Computed values

bilayer of PtSSe (Se-Pt-S from the bottom) on H-MoTe2 in AbA AbC stacking, stacking listed bottom to top, anions in uppercase, layers strained to a common in-plane lattice constant; HSE06-D3(BJ) on r2SCAN+rVV10 geometries (remark: not checked against measurements; sensitive to the layer spacing, which this method didn't relax); stacking energy referenced to AbA BcA: 179.42 meV per unit cell